Calculated properties

1. Mg4Pd2GaAl [P-6m2], indium atom occupying a palladium lattice site (InPd) (next to 3 Al and 8 Mg), substitution level 1/8: HSE03 (remark: doubtful) DOS within ~0.4 eV of E_F 0.223 states/eV per atom
2. Ag6Al, (101) film, about 9 Å thick ({771} on the underlying cubic axes), with Au for the outermost Ag: HSE06 calculated E_gap 0.00 eV
3. ZnGa4Al5(110) [P2/m], d_slab = 4.1 Å: LDA (remark: doubtful: it includes the strain energy of another functional's geometry) surface formation energy 0.80 J m-2
4. Cd10SSe5Te4 [P1], neutral missing selenium atom (VSe) (site 5 of 5), 40-site supercell, all Δμ = 0 relative to the elemental phases: optB88-vdW (remark: doubtful: it includes the strain energy of another functional's geometry) formation energy E_f 2.16 eV
5. VReCoPt [P2/m]: r²SCAN K_0 301 GPa
6. BaCaPt2Ga2 [P-3m1], Hf substituting for Ca, 1 in 4: PBEsol energy of substitution -0.30 eV
7. Sr2CuP2O8 [C2/m], arsenic atom occupying a phosphorus lattice site (AsP), substitution level 1/4: PBEsol (remark: not the ground state; doubtful) total spin magnetic moment of the cell 2 μB, largest atomic spin magnetic moment 0.621 μB
8. Sr2Ga2Ge(010) [C2/m], d_slab = 4.2 Å: r²SCAN electron work function 2.79 eV
9. Bi3InS6(010) [P21/m], d_slab = 6.0 Å: HSEsol ionization potential 6.22 eV
10. Bi2O2ClBr [P4mm]: rev-vdW-DF2 calculated E_gap 2.33 eV
11. Ta2W2S7Se [Cm], 2D sheet, 1 monolayer: r2SCAN+D3(BJ) (remark: doubtful) electron affinity χ 5.71 eV
12. L12 CoPt3, nickel atom occupying a platinum lattice site (NiPt), substitution level 1/24: r²SCAN (remark: doubtful) total spin magnetic moment of the cell 24.86 μB
13. Ta2WMo [P4mm], (110) surface, 6.8 Å film: EAM (force field) surface formation energy 2.14 J m-2
14. Hf4SiN3 [P63/mmc], neutral interstitial carbon (C_i), periodic cell with 48 atoms: v2-sregTM DOS within ~0.4 eV of E_F 0.309 states/eV per atom
15. Cd5ZnSTe5 [P3m1]: r²SCAN cell parameter a 4.496 angstrom, unit-cell edge length c 22.20 angstrom
16. Ca2Cu4AlGe3 [C222], Mn substituting for Cu (site 3 of 3), 1 in 12: PBEsol DOS within ~0.4 eV of E_F 0.420 states/eV per atom, degree of spin polarisation around E_F -2.55 %, largest atomic spin magnetic moment 2.594 μB
17. chromium(II) bromide (CrBr2) [P42/mnm], (001)-oriented surface, d_slab = 5.6 Å: HISS ionization potential 7.44 eV
18. Ag3BrI2 [Imm2]: PBEsol hole effective mass (harmonic mean over directions) 0.401 mₑ, G_VRH 5.64 GPa, Young's modulus (Voigt–Reuss–Hill average) 16.05 GPa, Poisson's ratio (Voigt–Reuss–Hill average) 0.423, aggregate compressional wave velocity V_P 2.721 km s⁻¹
19. Ca2IrO4 [Cmmm], neutral missing oxygen atom (VO) (4-fold site), 28-site supercell, all Δμ = 0 relative to the elemental phases: MACE-MPA-0 (machine-learned potential) formation energy E_f 3.75 eV
20. Pb8Se3Te5 [P-4m2], neutral missing tellurium atom (VTe) (site 4 of 4), periodic cell with 32 atoms: r2SCAN+rVV10 total spin magnetic moment of the cell 0.000 μB, largest atomic spin magnetic moment 0.000 μB
21. Ti2Ni3Si4(11-20) [P-3m1], d_slab = 3.8 Å: PET-OMat-S (machine-learned potential) surface formation energy 1.56 J m-2
22. YPt2B2C [I4/mmm], neutral C interstitial, 30-atom cell: PBEsol DOS within ~0.4 eV of E_F 0.272 states/eV per atom
23. Bi2In3SbTe9 [Cm]: r2SCAN+D3(BJ) (remark: doubtful: the gap is so narrow that the bands may be crossed or inverted) calculated E_g (direct) 0.573 eV
24. Rb8K4As3P [Imm2]: WC (remark: doubtful: it includes the strain energy of another functional's geometry) enthalpy of formation -0.38 eV atom⁻¹